Computed values

r2SCAN+rVV10 predicts that a-Al₀.₅₁Ge₀.₄₉Ox (remark: a learned potential made the glass) has a ρ of 3.779 g/cm^3, a Young's modulus E of 98.2 GPa, a mean cationic coordination number ⟨CN⟩ of 4.53, a mean bond distance of 1.803 Å and a formation energy E_f of -2.39 eV atom⁻¹.
r2SCAN+rVV10 gives amorphous Pb50Bi20Ba10Te20 oxide (remark: a learned potential made the glass) a ρ of 7.347 g/cm^3, a Young's modulus E of 29.2 GPa, a mean cationic coordination number ⟨CN⟩ of 4.39, a mean bond distance of 2.325 Å and a formation energy E_f of -1.39 eV atom⁻¹.
r2SCAN+rVV10 predicts that a-Zn₀.₆₈Al₀.₂₆In₀.₀₆Ox (remark: a learned potential made the glass) has a ρ of 4.878 g/cm^3, a Young's modulus E of 96.8 GPa, a mean cationic coordination number ⟨CN⟩ of 4.25, a mean bond distance of 1.945 Å and a formation energy E_f of -2.05 eV atom⁻¹.
a learned potential gives a-Ge–Si–Te (15 at.% Ge, 20 at.% Si and 65 at.% Te) a ρ of 4.643 g/cm^3, a total atomic number density of 28.11 atoms/nm³ and an average number of nearest neighbors per atom of 2.726.
r2SCAN+rVV10 predicts that a-Zn₀.₅₂Ge₀.₂₁W₀.₂Si₀.₀₇Ox (remark: a learned potential made the glass) has a ρ of 5.371 g/cm^3, a Young's modulus E of 68.5 GPa, a mean cationic coordination number ⟨CN⟩ of 4.45, a mean bond distance of 1.886 Å and a formation energy E_f of -1.94 eV atom⁻¹.
r2SCAN+rVV10 gives amorphous Sb35Ge13Se27Te25 (remark: a learned potential made the glass) a ρ of 5.522 g/cm^3, a Young's modulus E of 22.8 GPa, an average number of nearest neighbors per atom of 2.72, a mean bond distance of 2.728 Å and a formation energy E_f of -0.0586 eV atom⁻¹.
r2SCAN+rVV10 predicts that amorphous Si50B38P12 oxide (remark: a learned potential made the glass) has a ρ of 2.147 g/cm^3, a Young's modulus E of 48.5 GPa, a mean cationic coordination number ⟨CN⟩ of 3.67, a mean bond distance of 1.528 Å and a formation energy E_f of -2.72 eV atom⁻¹.
r2SCAN+rVV10 predicts that a-Zr₀.₆₈La₀.₃₂Ox (remark: a learned potential made the glass) has a ρ of 5.753 g/cm^3, a Young's modulus E of 113 GPa, a mean cationic coordination number ⟨CN⟩ of 6.65, a mean bond distance of 2.258 Å and a formation energy E_f of -3.71 eV atom⁻¹.
a learned potential predicts that a-Ge–As–S (18 at.% Ge, 27 at.% As and 55 at.% S) has a ρ of 2.951 g/cm^3, a total atomic number density of 34.89 atoms/nm³ and an average number of nearest neighbors per atom of 2.633.
r2SCAN+rVV10 predicts that a-Si₀.₆₅B₀.₂₇Al₀.₀₈Ox (remark: a learned potential made the glass) has a ρ of 2.104 g/cm^3, a Young's modulus E of 50.8 GPa, a mean cationic coordination number ⟨CN⟩ of 3.73, a mean bond distance of 1.573 Å and a formation energy E_f of -2.86 eV atom⁻¹.
r2SCAN+rVV10 gives a-Sn–Ge–Te–S (5 at.% Sn, 12 at.% Ge, 38 at.% Te and 45 at.% S) (remark: a learned potential made the glass) a ρ of 4.203 g/cm^3, a Young's modulus E of 18.2 GPa, an average number of nearest neighbors per atom of 2.44, a mean bond distance of 2.454 Å and a formation energy E_f of -0.0892 eV atom⁻¹.
r2SCAN+rVV10 gives a-Hf₀.₅₂Si₀.₂₈Ba₀.₂Ox (remark: a learned potential made the glass) a ρ of 6.452 g/cm^3, a Young's modulus E of 87.4 GPa, a mean cationic coordination number ⟨CN⟩ of 5.83, a mean bond distance of 2.202 Å and a formation energy E_f of -3.45 eV atom⁻¹.